First-principles data

Within rev-vdW-DF2, Ta2NbSbO10 [Pm] (+3% biaxial strain in the (010) plane) (remark: doubtful) is found to have an electron effective mass of 1.27 electron masses. Mg2Hg2S3Se [R3m] was studied in PBEsol+D3, where its electron effective mass equals 0.09 electron masses. Within PBEsol, YAlGeO₅ [Pbam] (ε_biax = +4.5% in the (010) plane, all other strains zero) is found to have an electron effective mass of 0.39 electron masses. Li₂BeSiTe₄ [P1] ((001) biaxial strain, ε = +4.5%) was studied in r2SCAN (remark: doubtful), where its electron effective mass equals 0.53 electron masses. CoPTe [P2₁3] was studied in MGGAC, where its electron effective mass equals 1.90 electron masses. C₁₂H₈O₄S₄ [C222₁] ((001) biaxial strain, ε = -2.4%) was studied in rVV10, where its electron effective mass equals 1.56 electron masses. Within GLLB-SC, Cd5Pb3S7Te [Cm] is found to have an electron effective mass of 0.58 electron masses. C₂₀H₁₀N₂ [P1̄] was studied in PBEsol+D3 (remark: doubtful), where its electron effective mass equals 2.87 electron masses. Ag3NbS2Se2 [Cmm2] was studied in PBEsol (remark: doubtful), where its electron effective mass equals 1.21 electron masses. LuAgS₂ [I4₁md] was studied in r2SCAN, where its electron effective mass equals 0.28 electron masses. C₃HClTe₃ [P2₁/c] (at p = 2 GPa) was studied in HSE06+D3(BJ), where its electron effective mass equals 0.74 electron masses. Hf₂ZrTiO₈ [C2/m] ((001) biaxial strain, ε = +1.5%) was studied in r2SCAN, where its electron effective mass equals 1.23 electron masses.